First-principles data

compound	symmetry	system	functional	remark	result
baddeleyite-type hafnium dioxide	-	La atom occupying a Hf lattice site adjacent to a La atom occupying a Hf lattice site, charge -1, spin 1/2, about C1 symmetry, nucleus: La with 7 O at 2.20 to 2.54 Å, part of the defect, 2.54 Å from the atom with the most spin	DFT-HSE06	this charge is never the stable one	net spin on the atom (in its Voronoi cell) 0.004 electrons; net s spin on the atom (in its PAW sphere) 0.001 electrons; net p spin on the atom (in its PAW sphere) 0.005 electrons; net d spin on the atom (in its PAW sphere) -0.003 electrons
diamond cubic elemental silicon	Fd-3m, #227	interstitial Mn adjacent to Au at a substitutional site, charge 0, spin 2, about Cs symmetry, nucleus: Si with 4 Si at 2.32 to 2.43 Å and 1 Mn at 2.50 Å, 2.5 Å from the atom with the most spin	r2SCAN on HSE06 geometries	sensitive to the k-mesh	net spin on the atom (in its Voronoi cell) 0.072 electrons
A-lanthanum(III) oxide	-	native O interstitial adjacent to a Ge atom occupying a La lattice site, charge 0, spin 1/2, about C1 symmetry, nucleus: La with 7 O at 2.37 to 2.67 Å, 2.63 Å from the atom with the most spin	r2SCAN on HSE06 geometries	this charge is never the stable one	net spin on the atom (in its Voronoi cell) -0.002 electrons
3C-SiC	F-43m	Al on Si's site next to C on Si's site, 3C polytype, charge 0, spin 1/2, about Cs symmetry, nucleus: C with 1 C at 1.69 Å and 3 Si at 1.92 to 1.93 Å, 2.6 Å from the atom with the most spin	r2SCAN on HSE06 geometries	-	net spin on the atom (in its Voronoi cell) 0.054 electrons
hafnium zirconate (HfZrO4)	Pc, #7	W atom occupying a Hf lattice site adjacent to an Al atom occupying a Zr lattice site, polar orthorhombic phase, Hf and Zr in alternate (001) planes, charge 0, spin 1/2, about C1 symmetry, nucleus: Zr with 7 O at 2.03 to 2.31 Å, 3.45 Å from the atom with the most spin	r2SCAN on HSE06 geometries	-	net spin on the atom (in its Voronoi cell) 0.002 electrons
alpha-aluminium oxide	-	Ge atom occupying an Al lattice site adjacent to a C atom occupying an O lattice site, charge +1, spin 1, about C1 symmetry, nucleus: Al with 5 O at 1.79 to 1.99 Å and 1 C at 2.19 Å, 2.19 Å from the atom with the most spin	DFT-HSE06	-	net spin on the atom (in its Voronoi cell) 0.064 electrons; net s spin on the atom (in its PAW sphere) 0.005 electrons; net p spin on the atom (in its PAW sphere) 0.018 electrons; net d spin on the atom (in its PAW sphere) 0.015 electrons
diamond-cubic germanium	Fd-3m, #227	Pt at a substitutional site, at the measured lattice, charge +1, spin 1/2, about C3v symmetry, nucleus: Ge with 4 Ge at 2.45 Å, 8.05 Å from the atom with the most spin, mean of 3 alike	DD-PBE0 on HSE06 geometries	sensitive to the k-mesh	net spin on the atom (in its Voronoi cell) 0.008 electrons
beta-Si3N4	P63/m	Tc on Si's site, charge 0, spin 1/2, about Cs symmetry, nucleus: Si with 4 N at 1.70 to 1.74 Å, 3.01 Å from the atom with the most spin, mean of 2 alike	DFT-HSE06	-	net spin on the atom (in its Voronoi cell) 0.005 electrons; net d spin on the atom (in its PAW sphere) 0.002 electrons